With PBEsol, for the best-conducting or the mean polarisation, we obtain for tetragonal BaNiBeP2 (I-4m2, #119) (wavelength: 800, thickness: 10) (remark: above a zero of ε1 at 1.76 eV that is too damped to count) an energy of the first plasmon for the polarisation of highest conductivity or averaged over polarisations of 13.08 eV.
With HSE, we obtain for orthorhombic K2ZnO2 (Ibam, #72) a calculated bandgap energy of 3.62 eV.
With r²SCAN, we obtain for orthorhombic BaSrLaGaO5 (Ima2, #46) (spin-restricted) a mean atomic volume of 15.8 Å³/atom.
Calculations on trigonal Sn3Mo4Te8Cl6 (P312, #149) with r2SCAN+rVV10 yield a net magnetization of 0.00 Bohr magnetons per atom.
Calculations on rhombohedral NaTaMoO6 (R3, #146) with r²SCAN yield a maximum thickness-mode coupling k_t² for longitudinal bulk acoustic waves of 54.2 %, a highest longitudinal piezoelectric stress constant of 6.84 C/m2, a d_h of 12.3 pC/N, a minimum principal piezoelectric strain coefficient for a field along the polar axis of 0.0 pC/N and a maximum thickness-shear electromechanical coupling coefficient k² of 92.9 %.
Calculations on orthorhombic NiP (Pbca, #61) with r²SCAN yield an E_form of -0.47 eV per atom.
With HSE, we obtain for trigonal Th2N2S (P-3m1, #164) a mean atomic volume of 19.2 Å³/atom.
Calculations on PuCl3 (P63/m) with time-dependent LDA yield a TDDFT principal electron energy-loss peak position of 27.9 eV.